DFT results

- GaScSnZn [No. 47]: DFT-r2SCAN quadrupole coupling size (Zn) 7.40 MHz, highest NQR line (Zn) 2.21 MHz, field gradient Vzz (Ga) 7.44 ×10²¹ V/m², field gradient's asymmetry (Ga) 0.58, quadrupole coupling size (Ga) 30.8 MHz, highest NQR line (Ga) 16.2 MHz
- Ni8Ga2Si [C2/m]: DFT-r2SCAN calculated band gap 0.00 eV
- AsBr6Na3 [No. 14]: r²SCAN+rVV10 hole mass (at 3° from the normal to the ab plane) 1.9 m_e, hole mass (at 3° from a) 5.5 m_e, hole mass (along b) 13 m_e
- GaSi2Sr6 [No. 71]: DFT-r2SCAN magnetisation 0.058 T, spin polarisation at Fermi level 59 %
- Ac3N4Np [No. 31]: DFT-r2SCAN states at the Fermi level per eV per atom of its element (Ac 6d) 0.017, states at the Fermi level per eV per atom of its element (Ac 5f) 0.007, states at the Fermi level per eV per atom of its element (Np 6d) 0.085, states at the Fermi level per eV per atom of its element (Np 5f) 0.81, states at the Fermi level per eV per atom of its element (N 2p) 0.006
- Sc2MgGa3 [Fmmm]: DFT-r2SCAN formation energy -0.51 eV/atom
- Sc3Ni6In2 [Im-3m]: DFT-r2SCAN electrons per atom (filled shells, Sc 3d) 1.9, band centre from the Fermi level (filled shells, Sc 3d) -2.07 eV, electrons per atom (filled shells, Ni 3d) 8.9, band centre from the Fermi level (filled shells, Ni 3d) -2.05 eV, electrons per atom (filled shells, In 5s) 1.3, band centre from the Fermi level (filled shells, In 5s) -6.61 eV
- Ag2In3La3Pd [No. 189]: DFT-r2SCAN absorption of a small sphere in water (400 to 700 nm) 19 μm²/μm³, absorption of a small sphere in water (700 to 1350 nm) 5.5 μm²/μm³
- La2Pt2Au3 [C2/m]: DFT-r2SCAN states at the Fermi level 0.38 per eV per atom
- NiIn2SnO6 [R3]: DFT-HSE06 sizes of the largest moments within atomic spheres (Ni) 1.73 μB
- Cl4H4LuN [No. 15]: r²SCAN+rVV10 quadrupole coupling size (Lu) 739 MHz, highest NQR line (Lu) 151 MHz
- BeH2O2 [No. 19]: DFT-HSE06 calculated band gap 7.48 eV
- Ga2Pd3Y [No. 191]: DFT-r2SCAN electrons per atom (filled shells, Y 4d) 1.8, band centre from the Fermi level (filled shells, Y 4d) -2.66 eV, electrons per atom (filled shells, Pd 4d) 9.2, band centre from the Fermi level (filled shells, Pd 4d) -3.70 eV, electrons per atom (filled shells, Ga 4s) 1.1, band centre from the Fermi level (filled shells, Ga 4s) -7.25 eV
- Al6Ca10N30Si13 [No. 1]: DFT-r2SCAN mean Bader charge (Ca) 1.50 e, mean Bader charge (Al) 2.49 e, mean Bader charge (Si) 3.16 e, mean Bader charge (N) -2.37 e
- B6Co19Pr5 [No. 191]: DFT-r2SCAN nearest neighbours (Co–B) 2.06 Å, nearest neighbours (Co–Co) 2.45 Å, nearest neighbours (Pr–Co) 2.92 Å
- Al2Ga2GeO8 [No. 12]: DFT-r2SCAN quadrupole coupling size (Al) 3.17 MHz, highest NQR line (Al) 0.853 MHz, field gradient Vzz (Ge) -8.27 ×10²¹ V/m², field gradient's asymmetry (Ge) 0.46, quadrupole coupling size (Ge) 39.2 MHz, highest NQR line (Ge) 6.42 MHz